r2SCAN+rVV10 run on amorphous Si2N2O terminated with 1.7 NH2, 3.4 OH and 3.4 NH per nm², surface N atom (bonded to 2 H and Si, and to C of the adsorbate; donating an H bond to N; 0.5 Å below the adsorbate-free surface's top heavy atom) beside intact adsorbed hexafluoroacetylacetone (enol), at a coverage of 0.85/nm² (remark: one small patch, and a learned potential made the glass; the surface is metastable, as it has a lower form; at best metastable, as a reacted form is lower) finished: N-H bond length (min) = 1.03 Å, longest N–H bond = 1.04 Å, bonded N–Si distance = 1.93 Å, N(surface)-C(adsorbate) bond distance = 1.52 Å, H···acceptor distance of the hydrogen bond donated to N = 1.97 Å